ωB97M-V/SMD//B3LYP-D4 with no outer waters gives aqueous [MoO2(C3H2O4)(C3H3O4)(H2O)]⁻ (distorted octahedral, singlet, ligand bound by 3 carboxyl O, protonated at carboxyl O; ligand, in any protonation state: malonate) a HOMO energy level (E_HOMO) of -10.246 eV, an E_LUMO (possibly a diffuse state) of -0.531 eV, an implicit-solvent free energy of solvation of -242.8 kJ/mol and a μ (center-of-mass origin) of 7.10 D.
ωB97M-V/SMD//B3LYP-D4 with no outer waters predicts that aqueous [Bi(C2O4)2(H2O)3]⁻ (distorted pentagonal bipyramidal, singlet, ligand bound by 4 carboxyl O; ligand, in any protonation state: oxalate) has a HOMO energy level (E_HOMO) of -9.812 eV, an E_LUMO (possibly a diffuse state) of 0.659 eV, an implicit-solvent free energy of solvation of -461.3 kJ/mol and a μ (center-of-mass origin) of 29.76 D.